Simulation summary

compound & symmetry & theory & result \\
\hline
Li$_{2}$PdH$_{5}$ & Cmcm & r2SCAN meta-GGA & mean Li Bader volume 3.5 Å^3; mean Pd Bader volume 19.8 Å^3; mean H Bader volume 9.1 Å^3 \\
Ca$_{2}$Fe$_{2}$Si$_{5}$O$_{14}$(OH) & P$\bar{1}$ & r²SCAN+U & mean Ca Bader volume 11.8 Å^3; mean Fe Bader volume 8.6 Å^3; mean H Bader volume 1.2 Å^3; mean Si Bader volume 2.8 Å^3; mean O Bader volume 15.1 Å^3 \\
Y2Pt3AuGa4 & P-4m2 & r2SCAN meta-GGA & mean Y Bader volume 15.9 Å^3; mean Pt Bader volume 25.3 Å^3; mean Au Bader volume 22.6 Å^3; mean Ga Bader volume 14.1 Å^3 \\
PbCuP2O7 & P21/c & r²SCAN+U & mean Pb Bader volume 20.7 Å^3; mean Cu Bader volume 10.2 Å^3; mean P Bader volume 2.8 Å^3; mean O Bader volume 14.7 Å^3 \\
La$_{12}$AlSi$_{5}$ & Immm & r2SCAN meta-GGA & mean La Bader volume 29.5 Å^3; mean Al Bader volume 43.1 Å^3; mean Si Bader volume 30.1 Å^3 \\
Sn$_{2}$ZnRhSr & P4/nmm & r2SCAN meta-GGA & mean Sr Bader volume 19.7 Å^3; mean Rh Bader volume 24.6 Å^3; mean Zn Bader volume 19.9 Å^3; mean Sn Bader volume 26.1 Å^3 \\
BaC$_{2}$O$_{4}$ & P$\bar{1}$ & r2SCAN meta-GGA & mean Ba Bader volume 24.7 Å^3; mean C Bader volume 5.3 Å^3; mean O Bader volume 16.3 Å^3 \\
BiGa$_{2}$O$_{2}$(AsO$_{4}$) & C2/c & r2SCAN meta-GGA & mean Bi Bader volume 17.7 Å^3; mean Ga Bader volume 9.1 Å^3; mean As Bader volume 16.0 Å^3; mean O Bader volume 14.7 Å^3 \\
VMo11 & Immm & r2SCAN meta-GGA & mean V Bader volume 10.8 Å^3; mean Mo Bader volume 15.9 Å^3 \\
ordered KZnAs$_{0.5}$P$_{0.5}$ & P$\bar{6}$m2 & r²SCAN+rVV10 & mean K Bader volume 21.3 Å^3; mean Zn Bader volume 19.1 Å^3; mean As Bader volume 34.4 Å^3; mean P Bader volume 33.2 Å^3 \\
Nb$_{2}$V$_{3}$Mo & R$\bar{3}$m & r2SCAN meta-GGA & mean Nb Bader volume 16.7 Å^3; mean V Bader volume 13.2 Å^3; mean Mo Bader volume 20.4 Å^3 \\
CaLa$_{5}$Ga$_{6}$ & Cmmm & r2SCAN meta-GGA & mean Ca Bader volume 14.8 Å^3; mean La Bader volume 24.8 Å^3; mean Ga Bader volume 29.7 Å^3 \\